DFT results

Crystal & Space group & Theory & Result \\
\hline
Al₃AsSb₂ & Imm2, orthorhombic & PBEsol & shear modulus (Hill average) 31.88 GPa; Young's modulus (Hill average) 81.12 GPa; Poisson's ratio (Hill average) 0.272; Vickers hardness (empirical estimate) 4.815 GPa; longitudinal speed of sound in a polycrystal 4.980 km/s \\
Co₂Pd₂Ni & R3m, rhombohedral & PET-OMat-S (machine-learned potential) & shear modulus (Hill average) 75.05 GPa; Young's modulus (Hill average) 198.2 GPa; elastic constant C11 313.1 GPa; elastic constant C12 136.2 GPa; elastic constant C13 110.2 GPa; elastic constant C33 315.4 GPa \\